## Na2LiFeH6 (Fm-3m)
GGA-PBEsol results
elastic constant C44: 38.33 GPa
largest spin moment on one atom: 1.095 μB
Poisson's ratio (Hill average): 0.181
longitudinal speed of sound in a polycrystal: 6.373 km/s
transverse speed of sound in a polycrystal: 3.977 km/s
elastic Debye temperature: 632.7 K

## Y2TiCu6 (P6/mmm, No. 191)
PET-OMat-S (machine-learned potential) results
elastic constant C44: 19.32 GPa
Poisson's ratio (Hill average): 0.385
longitudinal speed of sound in a polycrystal: 4.086 km/s
transverse speed of sound in a polycrystal: 1.770 km/s
elastic Debye temperature: 233.4 K

## CaMgFeGa2 (P4/mmm)
PET-OMat-S (machine-learned potential) results
remark: not the ground state
elastic constant C44: 2.00 GPa
Poisson's ratio (Hill average): 0.343

## V6PdSn (P3, No. 143)
PET-OMAD-S (machine-learned potential) results
elastic constant C44: 73.73 GPa
Poisson's ratio (Hill average): 0.347
longitudinal speed of sound in a polycrystal: 5.797 km/s
transverse speed of sound in a polycrystal: 2.807 km/s
elastic Debye temperature: 389.4 K

## HgCd5S4Te2 (P3m1)
BEEF-vdW results
elastic constant C44: 11.53 GPa
Poisson's ratio (Hill average): 0.355
longitudinal speed of sound in a polycrystal: 3.340 km/s
transverse speed of sound in a polycrystal: 1.582 km/s
elastic Debye temperature: 170.3 K

## Bi2O2Te (I4/mmm, No. 139)
r²SCAN results
elastic constant C44: 22.84 GPa
Poisson's ratio (Hill average): 0.309
longitudinal speed of sound in a polycrystal: 3.658 km/s
transverse speed of sound in a polycrystal: 1.924 km/s
elastic Debye temperature: 234.6 K

## UPt2Al3 (P6/mmm)
MACE-MPA-0 (machine-learned potential) results
remark: not the ground state
elastic constant C44: 72.88 GPa
Poisson's ratio (Hill average): 0.289
longitudinal speed of sound in a polycrystal: 4.525 km/s
transverse speed of sound in a polycrystal: 2.464 km/s
elastic Debye temperature: 315.2 K

## Nb5Mn4Ru (P4/mmm, No. 123)
SevenNet-0 (machine-learned potential) results
elastic constant C44: 25.36 GPa
Poisson's ratio (Hill average): 0.419
longitudinal speed of sound in a polycrystal: 5.570 km/s
transverse speed of sound in a polycrystal: 2.075 km/s
elastic Debye temperature: 285.9 K